DFT results

Within DFT-r2SCAN, tetragonal Ag4CuLa5 in #123 is found to have a bare intraband plasma frequency ħω_p of 4.53 eV, a lowest bare plasma energy over all polarisations of 3.84 eV, a lowest plasmon frequency of 10.76 eV, a plasmonic quality factor −ε1/ε2 at 633 nm of 0.27, an absorptance averaged over the solar spectrum in the opaque limit of 41 % and a T_vis of a 10 nm film of 33 %. Within DFT-r2SCAN, tetragonal CuNi2Sc in #123 is found to have a bare intraband plasma frequency ħω_p of 2.80 eV, a lowest plasmon frequency of 14.12 eV, a plasmonic quality factor −ε1/ε2 at 633 nm of 0.09, an absorptance averaged over the solar spectrum in the opaque limit of 38 %, a T_vis of a 10 nm film of 14 % and a spectral width of the indefinite-permittivity range of 0.00 eV. Within DFT-r2SCAN, orthorhombic Au2AgCa2 in #71 is found to have a bare intraband plasma frequency ħω_p of 5.17 eV, a lowest bare plasma energy over all polarisations of 4.39 eV, a lowest plasmon frequency of 8.32 eV, a plasmonic quality factor −ε1/ε2 at 633 nm of 1.4, an absorptance averaged over the solar spectrum in the opaque limit of 32 % and a T_vis of a 10 nm film of 47 %. orthorhombic Al5Ru6Hf in #71 was studied in DFT-r2SCAN, where its bare intraband plasma frequency ħω_p equals 4.57 eV, its lowest bare plasma energy over all polarisations equals 3.98 eV, its lowest plasmon frequency equals 22.46 eV, its plasmonic quality factor −ε1/ε2 at 633 nm equals 0.02, its absorptance averaged over the solar spectrum in the opaque limit equals 42 % and its T_vis of a 10 nm film equals 45 %. Within DFT-r2SCAN, monoclinic Ga9Ni13 in #12 is found to have a bare intraband plasma frequency ħω_p of 3.14 eV, a lowest bare plasma energy over all polarisations of 2.52 eV, a lowest plasmon frequency of 14.99 eV, a plasmonic quality factor −ε1/ε2 at 633 nm of 0.58, an absorptance averaged over the solar spectrum in the opaque limit of 39 % and a T_vis of a 10 nm film of 38 %. cubic RhMgTe in #216 was studied in DFT-r2SCAN, where its bare intraband plasma frequency ħω_p equals 5.11 eV, its lowest plasmon frequency equals 17.42 eV, its absorptance averaged over the solar spectrum in the opaque limit equals 51 %, its T_vis of a 10 nm film equals 59 % and its average interband dielectric loss factor ε″ over the 800–2500 nm band equals 5.8. Within DFT-r2SCAN, Y4CSe3 in I4/mmm is found to have a bare intraband plasma frequency ħω_p of 4.27 eV, a lowest bare plasma energy over all polarisations of 3.48 eV, a lowest plasmon frequency of 1.63 eV, a width of the transparent region above the plasmon frequency of 0.00 eV, an absorptance averaged over the solar spectrum in the opaque limit of 57 % and a T_vis of a 10 nm film of 64 %. tetragonal Ga4Ir3Rh in #123 was studied in DFT-r2SCAN, where its bare intraband plasma frequency ħω_p equals 5.02 eV, its lowest bare plasma energy over all polarisations equals 4.92 eV, its lowest plasmon frequency equals 19.82 eV, its absorptance averaged over the solar spectrum in the opaque limit equals 46 %, its T_vis of a 10 nm film equals 28 % and its spectral width of the indefinite-permittivity range equals 0.00 eV. hexagonal MoScC2 in #194 was studied in DFT-r2SCAN, where its bare intraband plasma frequency ħω_p equals 4.36 eV, its lowest bare plasma energy over all polarisations equals 3.05 eV, its lowest plasmon frequency equals 16.01 eV, its absorptance averaged over the solar spectrum in the opaque limit equals 52 %, its T_vis of a 10 nm film equals 28 % and its spectral width of the indefinite-permittivity range equals 0.00 eV. Within DFT-r2SCAN, cubic In2Y6BO in #225 is found to have a bare intraband plasma frequency ħω_p of 2.30 eV, a lowest plasmon frequency of 8.83 eV, an interband transition threshold of 0.72 eV, an absorptance averaged over the solar spectrum in the opaque limit of 51 %, a T_vis of a 10 nm film of 23 % and an average interband dielectric loss factor ε″ over the 800–2500 nm band of 16. Within DFT-r2SCAN, orthorhombic RhTmB4 in #55 is found to have a bare intraband plasma frequency ħω_p of 2.91 eV, a lowest bare plasma energy over all polarisations of 2.41 eV, a lowest plasmon frequency of 21.32 eV, an absorptance averaged over the solar spectrum in the opaque limit of 54 %, a T_vis of a 10 nm film of 30 % and a spectral width of the indefinite-permittivity range of 0.00 eV. trigonal In3PtRh2 in #164 was studied in DFT-r2SCAN, where its bare intraband plasma frequency ħω_p equals 5.07 eV, its lowest bare plasma energy over all polarisations equals 4.89 eV, its lowest plasmon frequency equals 12.72 eV, its plasmonic quality factor −ε1/ε2 at 633 nm equals 0.11, its absorptance averaged over the solar spectrum in the opaque limit equals 43 % and its T_vis of a 10 nm film equals 41 %. B2 AlIr was studied in DFT-r2SCAN, where its bare intraband plasma frequency ħω_p equals 4.35 eV, its lowest plasmon frequency equals 21.41 eV, its absorptance averaged over the solar spectrum in the opaque limit equals 49 %, its T_vis of a 10 nm film equals 34 % and its average interband dielectric loss factor ε″ over the 800–2500 nm band equals 25. Within DFT-r2SCAN, monoclinic MoNb8Ti2 in #12 is found to have a bare intraband plasma frequency ħω_p of 4.62 eV, a lowest bare plasma energy over all polarisations of 4.45 eV, a lowest plasmon frequency of 10.55 eV, a plasmonic quality factor −ε1/ε2 at 633 nm of 0.22, an absorptance averaged over the solar spectrum in the opaque limit of 31 % and a T_vis of a 10 nm film of 22 %. hexagonal InTi5 in #189 was studied in DFT-r2SCAN, where its bare intraband plasma frequency ħω_p equals 2.51 eV, its lowest plasmon frequency equals 14.62 eV, its plasmonic quality factor −ε1/ε2 at 633 nm equals 0.08, its absorptance averaged over the solar spectrum in the opaque limit equals 40 %, its T_vis of a 10 nm film equals 21 % and its average interband dielectric loss factor ε″ over the 800–2500 nm band equals 45. orthorhombic In5Rh6Ta in #65 was studied in DFT-r2SCAN, where its bare intraband plasma frequency ħω_p equals 3.90 eV, its lowest bare plasma energy over all polarisations equals 2.43 eV, its lowest plasmon frequency equals 14.40 eV, its absorptance averaged over the solar spectrum in the opaque limit equals 46 %, its T_vis of a 10 nm film equals 20 % and its spectral width of the indefinite-permittivity range equals 0.06 eV. Within DFT-r2SCAN, tetragonal In4AuSr5 in #123 is found to have a bare intraband plasma frequency ħω_p of 4.94 eV, a lowest bare plasma energy over all polarisations of 4.40 eV, a lowest plasmon frequency of 10.14 eV, a plasmonic quality factor −ε1/ε2 at 633 nm of 0.85, an absorptance averaged over the solar spectrum in the opaque limit of 33 % and a T_vis of a 10 nm film of 43 %. Y3Mg11 in Immm was studied in DFT-r2SCAN, where its bare intraband plasma frequency ħω_p equals 3.66 eV, its lowest bare plasma energy over all polarisations equals 3.49 eV, its lowest plasmon frequency equals 11.18 eV, its plasmonic quality factor −ε1/ε2 at 633 nm equals 0.29, its absorptance averaged over the solar spectrum in the opaque limit equals 33 % and its T_vis of a 10 nm film equals 26 %. Within DFT-r2SCAN, tetragonal Zn2Mg2Ba in #139 is found to have a bare intraband plasma frequency ħω_p of 5.48 eV, a lowest bare plasma energy over all polarisations of 5.12 eV, a lowest plasmon frequency of 9.97 eV, a plasmonic quality factor −ε1/ε2 at 633 nm of 0.73, an absorptance averaged over the solar spectrum in the opaque limit of 29 % and a T_vis of a 10 nm film of 32 %. monoclinic PaTl5S6 in #12 was studied in r²SCAN+rVV10, where its bare intraband plasma frequency ħω_p equals 1.85 eV, its lowest bare plasma energy over all polarisations equals 1.32 eV, its lowest plasmon frequency equals 0.74 eV, its width of the transparent region above the plasmon frequency equals 0.00 eV, its absorptance averaged over the solar spectrum in the opaque limit equals 69 % and its T_vis of a 10 nm film equals 56 %. Within DFT-r2SCAN, hexagonal In3PdRhTi3 in #174 is found to have a bare intraband plasma frequency ħω_p of 2.96 eV, a lowest bare plasma energy over all polarisations of 2.14 eV, a lowest plasmon frequency of 13.11 eV, a plasmonic quality factor −ε1/ε2 at 633 nm of 0.02, an absorptance averaged over the solar spectrum in the opaque limit of 42 % and a T_vis of a 10 nm film of 22 %. tetragonal RhMn4V5 in #123 was studied in DFT-r2SCAN, where its bare intraband plasma frequency ħω_p equals 4.07 eV, its lowest bare plasma energy over all polarisations equals 3.98 eV, its lowest plasmon frequency equals 12.11 eV, its absorptance averaged over the solar spectrum in the opaque limit equals 43 %, its T_vis of a 10 nm film equals 24 % and its spectral width of the indefinite-permittivity range equals 0.00 eV. tetragonal AlCo4Fe3 in #123 was studied in DFT-r2SCAN, where its bare intraband plasma frequency ħω_p equals 5.71 eV, its lowest bare plasma energy over all polarisations equals 5.62 eV, its lowest plasmon frequency equals 17.09 eV, its absorptance averaged over the solar spectrum in the opaque limit equals 40 %, its T_vis of a 10 nm film equals 19 % and its spectral width of the indefinite-permittivity range equals 0.00 eV. Within DFT-r2SCAN, orthorhombic PdScB4 in #55 is found to have a bare intraband plasma frequency ħω_p of 2.98 eV, a lowest bare plasma energy over all polarisations of 2.24 eV, a lowest plasmon frequency of 20.46 eV, an absorptance averaged over the solar spectrum in the opaque limit of 50 %, a T_vis of a 10 nm film of 32 % and a spectral width of the indefinite-permittivity range of 0.00 eV. Within DFT-r2SCAN, rhombohedral AlZn2Pt4La in #166 is found to have a bare intraband plasma frequency ħω_p of 4.87 eV, a lowest bare plasma energy over all polarisations of 3.95 eV, a lowest plasmon frequency of 12.39 eV, a plasmonic quality factor −ε1/ε2 at 633 nm of 0.55, an absorptance averaged over the solar spectrum in the opaque limit of 34 % and a T_vis of a 10 nm film of 28 %. tetragonal Rh3NiLa2Sb4 in #115 was studied in DFT-r2SCAN, where its bare intraband plasma frequency ħω_p equals 3.83 eV, its lowest bare plasma energy over all polarisations equals 2.91 eV, its lowest plasmon frequency equals 15.09 eV, its absorptance averaged over the solar spectrum in the opaque limit equals 48 %, its T_vis of a 10 nm film equals 36 % and its spectral width of the indefinite-permittivity range equals 0.00 eV. Within DFT-r2SCAN, monoclinic TiHfSi2 in #11 is found to have a bare intraband plasma frequency ħω_p of 2.66 eV, a lowest bare plasma energy over all polarisations of 2.59 eV, a lowest plasmon frequency of 18.78 eV, an absorptance averaged over the solar spectrum in the opaque limit of 46 %, a T_vis of a 10 nm film of 27 % and a spectral width of the indefinite-permittivity range of 0.00 eV. Within DFT-r2SCAN, orthorhombic TlCdZrMg in #47 is found to have a bare intraband plasma frequency ħω_p of 4.21 eV, a lowest bare plasma energy over all polarisations of 4.15 eV, a lowest plasmon frequency of 12.00 eV, an absorptance averaged over the solar spectrum in the opaque limit of 47 %, a T_vis of a 10 nm film of 23 % and a spectral width of the indefinite-permittivity range of 0.00 eV. Within DFT-r2SCAN, A15 OsNb3 is found to have a bare intraband plasma frequency ħω_p of 4.77 eV, a lowest plasmon frequency of 10.69 eV, an absorptance averaged over the solar spectrum in the opaque limit of 34 %, a T_vis of a 10 nm film of 11 % and an average interband dielectric loss factor ε″ over the 800–2500 nm band of 56. Within DFT-r2SCAN, orthorhombic ZnRuP in #62 is found to have a bare intraband plasma frequency ħω_p of 3.92 eV, a lowest bare plasma energy over all polarisations of 2.78 eV, a lowest plasmon frequency of 20.32 eV, an absorptance averaged over the solar spectrum in the opaque limit of 51 %, a T_vis of a 10 nm film of 23 % and a spectral width of the indefinite-permittivity range of 0.00 eV. cubic IrRhTiHf in #216 was studied in DFT-r2SCAN, where its bare intraband plasma frequency ħω_p equals 5.72 eV, its lowest plasmon frequency equals 13.14 eV, its absorptance averaged over the solar spectrum in the opaque limit equals 42 %, its T_vis of a 10 nm film equals 43 % and its average interband dielectric loss factor ε″ over the 800–2500 nm band equals 30. Within DFT-r2SCAN, hexagonal Au5Sb in #189 is found to have a bare intraband plasma frequency ħω_p of 5.93 eV, a lowest bare plasma energy over all polarisations of 5.48 eV, a plasmonic quality factor −ε1/ε2 at 633 nm of 0.81, an absorptance averaged over the solar spectrum in the opaque limit of 30 %, a T_vis of a 10 nm film of 22 % and a spectral width of the indefinite-permittivity range of 0.00 eV.